1. Ru in P6₃/mmc, no. 194, (0001) cleavage through a layer of substitutional Mg on Ru sites, Γ_Mg = 3.95 nm⁻² (1 per 4 primitive 2D cells), cell charge q = 0, cleaved between atomic planes spaced by 2.13 Å: RPBE on rescaled r²SCAN geometries (remark: not checked against measurements) rigid ΔW_sep per Mg atom (doped minus pure crystal) -1.08 eV, critical stress σ_c for rigid cleavage, estimated at the r²SCAN peak-stress opening 30.0 GPa, estimated change in peak cohesive stress (σ_max − σ_max,pure)/σ_max,pure at the r2SCAN peak-traction opening -14.0 %
2. Lu₃Ni₂Ge₃ in Cmcm, no. 63, structure optimized with r2SCAN, axes chosen so that c > b > a: DFT-r2SCAN G/A (ballistic) across (001) 0.201 ×10¹⁵ S/m², G/A (ballistic) across (100) 0.319 ×10¹⁵ S/m², G/A (ballistic) across (010) 0.257 ×10¹⁵ S/m², G/A (ballistic) across (110) 0.309 ×10¹⁵ S/m², G/A (ballistic) across (101) 0.309 ×10¹⁵ S/m², G/A (ballistic) across (011) 0.235 ×10¹⁵ S/m²
3. amorphous In-Ga oxide (In:Ga = 3:1), O atom (bonded to 3 In and 1 Ga; 3.33 Å from the defect) at an O vacancy holding one H (charge +1; as H on metal; the missing O was bonded to 3 In and 1 Ga; nearest metals In at 2.0 Å, In at 2.2 Å, In at 2.3 Å, Ga at 2.9 Å and In at 3.7 Å): DFT-r2SCAN (remark: such values missed their lab check; a learned potential made the glass; the sign means little, as η is near 1) ¹⁷O quadrupolar coupling constant C_Q 1.69 MHz, asymmetry parameter η of the electric field gradient tensor 0.94
4. polar orthorhombic (Pca21) ZrO2 with Sc on 18.8% of the cation sites and compensating vacancies on 4.69% of the O sites, stress-free, one quasi-random Zr26Sc6O61 cell, uniform polarization reversal with oxygen crossing the cation planes, through Pbcm: r²SCAN+rVV10 (remark: a more distorted form of the stress-free polar phase is lower) volume per cation at the transition state 33.15 Å^3, calculated VBM–CBM gap (at the transition state) 3.50 eV
5. pristine Mo(110), reaction EtOH → C2H5O* + H* (by C-H scission; EtOH = ethanol), A = 1.12 nm² per cell: RPBE//r²SCAN+rVV10 (remark: r2SCAN+rVV10 missed its lab check on barriers) reaction barrier from the adsorbed state 0.79 eV, E_TS relative to the separated reactants 0.65 eV
6. hydroxylated monoclinic ZrO2(-111), with 2.3 terminal OH, 2.3 bridging OH and 2.3 H2O per nm², reaction O-H* + HfCl4 → O-HfCl3* + HCl (first ligand exchange), in-plane supercell area of 1.33 nm²: rev-vdW-DF2//r²SCAN+rVV10 (remark: r2SCAN+rVV10 missed its lab check on barriers; a higher saddle may lie on the way; a lower path may exist) TS energy relative to isolated reactants -1.04 eV, reverse barrier from the adsorbed products 0.86 eV
7. NbB₂ in P6/mmm, no. 191, Coᵢ: DFT-r2SCAN (remark: not checked against measurements; the ideal crystal is unstable in this method; it pushes an atom of B off its site) solution energy of Co relative to bulk Co 4.59 eV
8. In-doped wurtzite AlN (16.7% of cations replaced), dopants in full columns along [0001], Al₄₀In₈N₄₈ supercell, zero stress: DFT-HSE06 stiffened longitudinal acoustic velocity along c 9.60 km s⁻¹